Calculated properties

formula; space group; system; method; remark; result
clean Mo(110); -; "reaction MoCl5 → MoCl4* + Cl* at a full inhibitor layer of acetylacetone (enol) (bound by Hacac → C5H7O2* + ½ H2; 3.3 per nm²), 1.54 nm² cell, gas at 10 Pa"; transition-state theory on optB88-vdW//r2SCAN+rVV10; "not checked against measurements; a product has no bond to the surface, and might desorb; each molecule is taken to wait as the bound ion; from a constrained structure, not a true saddle; the adsorbed precursor is ionized, so this holds only at about one per cell; the product can fall back, so it assumes a further step that takes 1 s; the top may be a constrained point on the way into the layer; with estimated vibrations"; "log10 of the net rate per site in s⁻¹, ignoring competing reactions (250 °C) -6.7; log10 of the net rate per site in s⁻¹, ignoring competing reactions (400 °C) -6.6; log10 of the net rate per site in s⁻¹, ignoring competing reactions (550 °C) -7.9"
bare Cu(111); -; "MoCl5 adsorbed on a full inhibitor layer of ethanol (bound by EtOH → C2H5O* + ½ H2; 4.7 per nm²), 1.48 nm² cell"; transition-state theory on rev-vdW-DF2//r2SCAN+rVV10; "not checked against measurements; the inhibitors move aside, over an unknown barrier; with estimated vibrations"; "Arrhenius activation energy of molecular desorption (400 °C) 2.02 eV; log10 of the rate constant of molecular desorption in s⁻¹ (250 °C) -1.8; log10 of the rate constant of molecular desorption in s⁻¹ (400 °C) 2.6; log10 of the rate constant of molecular desorption in s⁻¹ (550 °C) 5.3"
Rh(EtCp)(chd)/H2O2 thermal ALD process for Rh on Rh(111); -; doses: 10 Pa for 2 s then 100 Pa for 10 s, with 5 s purges, chd: 1,3-cyclohexadiene; a mean-field microkinetic model on optB88-vdW//rev-vdW-DF2 (worse than guessing on published processes); "this model missed its lab check; depends on steps whose barriers are unknown; the model has no sink for the precursor's carbon, so any that stays limits growth; no sign that the precursor is stable"; highest temperature of the ALD window (scanned from 50 to 400 °C) 400 °C
gas-phase ion-pair formation e⁻ + GaMe2(SH) → GaMe(SH)⁺ + CH3⁻ + e⁻; -; -; r2SCAN-D4//ωB97X-D3(BJ); not checked against measurements; thermochemical threshold energy at 0 K 9.78 eV
rutile-type TiO2 with 6 Zr substituted for Ti per 8 formula units; -; one quasi-random cell, stress-free, space group Cm, the ideal rutile cell's axes a ≤ b; DFT-LDA; "the same calculation in r2SCAN+rVV10 missed its lab check; the cell is polar, so this may be a frozen ferroelectric's response; undoped rutile TiO2 comes out much too soft"; "soft-mode frequency along a 170 cm-1; soft-mode frequency along b 170 cm-1; soft-mode frequency along c 269 cm-1; soft-mode share of the ionic permittivity along a 0.28; soft-mode share of the ionic permittivity along b 0.28; soft-mode share of the ionic permittivity along c 0.55"
aqueous cleavage of the Ti-N bond of Ti(NH2)3-NHTi(NH2)3 (a cluster model of a nitrogen-rich nitride of Ti) by HCl; -; 3 further explicit waters, etchant at 1 mol/L, its parts already together, direct path with no adduct; PBE0-D3(BJ)/SMD//B3LYP-D4; "this method missed its lab check; the metal has fewer neighbors than in many solids, so may react far more easily than its film; the metal may hold too few waters; ωB97M-V's barriers on metals are below measured ones; forms with a further bridge, which can be much lower, were left out"; "Gibbs energy barrier at 25 °C (largest rise from the reactants or any minimum reached first) 49.0 kJ/mol; log10 of the Eyring rate per bond in s⁻¹ (25 °C, 1 mol/L of preassociated etchant) 4.2"
Ir; Fm-3m; under a constant hydrostatic pressure of 8 GPa, in tension along [111], other stresses relaxed, stress and strain counted from the hydrostatic state; DFT (r2SCAN); "not checked against measurements; approximate; only a few wavevectors were tested"; "true stress at the first instability (by a soft phonon) 42.3 GPa; engineering tensile strain at the first instability 7.9 %"
a-SiCN:H (21 at.% H, Si46N32C26H28); -; reaction Si-H + H2O → Si-OH + H2 of one molecule with one Si-H bond, at one 1.49 Å bond picked for a low transition state and for a low product, with the attacked Si bonded to 1 H and 3 N, and the leaving H to 1 Si; r2SCAN+rVV10; "this method missed its lab check on reaction energies; the glass is a bond-switching model; this glass's gap and easiest reactions may be those of defects"; reaction energy (from the free gas and the empty glass, with the by-product removed to the gas, negative if favourable) -1.37 eV
aqueous cleavage of the B-O bond of B(OH)2-OSi(OH)3 (a cluster model of borosilicate glass) by OH⁻ with N(CH3)4⁺; -; 3 further explicit waters, etchant at 1 mol/L, its parts already together, associative path; LC-ωPBE-D3(BJ)/SMD//B3LYP-D4; "this method missed its lab check; the change with temperature is unreliable"; log10 of the Eyring rate per bond in s⁻¹ (80 °C, 1 mol/L of preassociated etchant) 7.3
gaseous SbF3; -; name: antimony trifluoride; ωB97X-D3(BJ); -; "Sb-F distance (center to ligand) 1.888 Å; F-Sb-F angle 95 degrees"
isolated system of one neutral scandium atom and one neutral bismuth atom; -; lowest electronic state found, relative to the separate atoms; scalar-relativistic CCSD(T); "not checked against measurements; lacks spin-orbit coupling, which matters here"; "interaction energy (1.1 Å apart) 137.6 eV; interaction energy (1.2 Å apart) 94.37 eV; interaction energy (1.3 Å apart) 65.06 eV; interaction energy (1.4 Å apart) 44.38 eV; interaction energy (1.5 Å apart) 30.14 eV; interaction energy (1.6 Å apart) 20.84 eV"
interstitial Cu at the Σ7 (321)[-111] symmetric tilt grain boundary in diamond-cubic Si; -; charge 0, one solute atom per 1.66 nm²; DD-PBE0; "not checked against measurements; its electronic state is unsure"; segregation energy from an interstitial site in bulk Si (negative if bound) (most stable site) -0.72 eV
gaseous Al(C2H5)2(SiH3); -; -; ωB97X-D3(BJ); -; dipole moment 1.45 D
α-quartz silicon dioxide; -; copper at an interstitial site next to a nitrogen dopant on an oxygen site (Cu_i–N_O), charge +2, spin 1, about C1 symmetry, nucleus: Cu with 1 N at 1.85 Å and 2 O at 1.91 to 2.21 Å, part of the defect, 1.85 Å from the atom with the most spin; r2SCAN on HSE06 geometries; "transition-metal guests' couplings missed their lab check; the orbital term is left out, and may be large"; axial ⁶³Cu hyperfine coupling b (A∥ = a + 2b) 123 MHz
XeF2 adsorbed on a free monolayer of MoS2, with one top S in 16 missing; -; coverage 0.72 per nm², intact; r2SCAN+rVV10; "not checked against measurements; at best metastable, as a reacted form is lower in r2SCAN+rVV10"; adsorption energy (negative if bound) -0.33 eV
Al-doped anatase TiO2 with 2 Al substituting for Ti and 1 oxygen vacancy per 8 formula units; -; lowest arrangement found, (101) film at 0% biaxial strain, space group P-1, the ideal anatase cell's axes, single domain at 0 K and fixed strain; r2SCAN+rVV10 with PBEsol's Born charges and ε∞; "this method missed its lab check; the anatase cell is partly reconstructed; for one orientation of the dopants"; "lowest principal static permittivity 14.2; middle principal static permittivity 18.6; highest principal static permittivity 22.5"